{"compound": "YZr₄Ru₅(101)", "space_group": "P4/mmm", "system": "thickness t = 9.6 Å", "method": "DFT (LDA)", "density of states within about 0.2 eV of the Fermi level [states/eV per atom]": 0.429}
{"compound": "La₂AuGe", "system": "(110) surface slab, film thickness ~10 Å, plane indexed on the ordered lattice, Y replacing the outermost La atoms", "method": "DFT-PBEsol", "density of states within about 0.2 eV of the Fermi level [states/eV per atom]": 1.029}
{"compound": "TaCu₂", "space_group": "P6/mmm", "method": "vdW-DF3-opt1", "density of states within about 0.2 eV of the Fermi level [states/eV per atom]": 0.329, "mean Fermi velocity [10⁵ m/s]": 5.400}
{"compound": "TaNi4Al5", "space_group": "P4/mmm", "system": "(110) surface, 6.0 Å film", "method": "DFT-r2SCAN", "remark": "doubtful", "density of states within about 0.2 eV of the Fermi level [states/eV per atom]": 0.563}
{"compound": "Ca₅Ga(110)", "space_group": "P4/mmm", "system": "thickness t = 5.3 Å", "method": "vdW-DF3-opt2", "density of states within about 0.2 eV of the Fermi level [states/eV per atom]": 1.111}
{"compound": "CaAu2Al", "space_group": "R-3m", "method": "rev-vdW-DF2", "density of states within about 0.2 eV of the Fermi level [states/eV per atom]": 0.447, "mean Fermi velocity [10⁵ m/s]": 7.916}
{"compound": "Mg₂RhNiSb₂(010)", "space_group": "Ibam", "system": "thickness t = 6.2 Å", "method": "DFT-HSE06", "density of states within about 0.2 eV of the Fermi level [states/eV per atom]": 0.558}
{"compound": "Hf₆ZrTi₂(11-20)", "space_group": "P6/mmm", "system": "thickness t = 9.7 Å", "method": "DFT-PBEsol", "density of states within about 0.2 eV of the Fermi level [states/eV per atom]": 1.372}
{"compound": "La2Au2Al", "space_group": "P4/mbm", "system": "(100) surface, 11.8 Å film", "method": "vdW-DF3-opt1", "density of states within about 0.2 eV of the Fermi level [states/eV per atom]": 0.732}
{"compound": "NaSmTe₂(11-20)", "space_group": "R-3m", "system": "thickness t = 4.5 Å", "method": "PBEsol+SOC", "density of states within about 0.2 eV of the Fermi level [states/eV per atom]": 2.426, "largest spin moment on one atom [μB]": 5.291, "largest orbital moment on one atom, in size [μB]": 2.025}
{"compound": "Au3In5Sn", "system": "(010) film, about 14 Å thick ({110} on the underlying cubic axes), with Sb for the outermost In", "method": "DFT-PBEsol", "remark": "doubtful", "density of states within about 0.2 eV of the Fermi level [states/eV per atom]": 0.369}
{"compound": "Fe₃Ir₈(100)", "space_group": "C2/m", "system": "thickness t = 4.1 Å", "method": "HISS", "density of states within about 0.2 eV of the Fermi level [states/eV per atom]": 0.423, "spin polarisation near the Fermi level [%]": -21.16, "largest spin moment on one atom [μB]": 3.642}
{"compound": "Rh₅Pd", "space_group": "P4/mmm", "method": "r2SCAN+SOC", "density of states within about 0.2 eV of the Fermi level [states/eV per atom]": 1.440}
{"compound": "UNI", "space_group": "P4/nmm", "method": "DFT (LDA)", "remark": "doubtful", "density of states within about 0.2 eV of the Fermi level [states/eV per atom]": 1.915, "spin polarisation near the Fermi level [%]": 99.85}
{"compound": "Pd₅Ag₂(110)", "space_group": "C2/c", "system": "thickness t = 9.0 Å", "method": "DFT-r2SCAN", "density of states within about 0.2 eV of the Fermi level [states/eV per atom]": 1.266}
{"compound": "Ni₃Si₄(010)", "space_group": "C2/m", "system": "thickness t = 5.4 Å", "method": "AM05", "density of states within about 0.2 eV of the Fermi level [states/eV per atom]": 0.397}
{"compound": "Zr₃NbPd₂", "system": "(110) surface slab, ≈10-Å-thick layer, film plane {110} in the underlying cubic frame, outermost Pd exchanged for Ni", "method": "DFT-r2SCAN", "density of states within about 0.2 eV of the Fermi level [states/eV per atom]": 1.157}
{"compound": "Ti6RuFe", "system": "(100) film, about 11 Å thick ({110} on the underlying tetragonal axes), with Ni for the outermost Fe", "method": "AM05", "density of states within about 0.2 eV of the Fermi level [states/eV per atom]": 1.149}
{"compound": "ScGeSe", "space_group": "P4/nmm", "system": "(100) surface, 9.2 Å film", "method": "N12", "density of states within about 0.2 eV of the Fermi level [states/eV per atom]": 0.425}
{"compound": "PdAu", "system": "(100) surface slab, approximately 9 Å in thickness, {0001}-oriented in the parent hexagonal frame, silver in place of the outermost gold", "method": "DFT-r2SCAN", "density of states within about 0.2 eV of the Fermi level [states/eV per atom]": 0.599}
{"compound": "CaRuNiSi₂(100)", "space_group": "I-4m2", "system": "thickness t = 4.0 Å", "method": "BEEF-vdW", "remark": "doubtful", "density of states within about 0.2 eV of the Fermi level [states/eV per atom]": 0.714}
{"compound": "TaNi2Al", "space_group": "Fm-3m", "system": "(110) surface, 8.4 Å film", "method": "HSEsol+SOC", "density of states within about 0.2 eV of the Fermi level [states/eV per atom]": 0.404}
{"compound": "ordered Mg₀.₇₅Zn₀.₂₅Au", "space_group": "P4/mmm", "method": "r2SCAN+SOC", "density of states within about 0.2 eV of the Fermi level [states/eV per atom]": 0.240}
{"compound": "InAuNiSn(010)", "space_group": "C2/m", "system": "thickness t = 8.3 Å", "method": "DFT-HSE06", "density of states within about 0.2 eV of the Fermi level [states/eV per atom]": 0.442}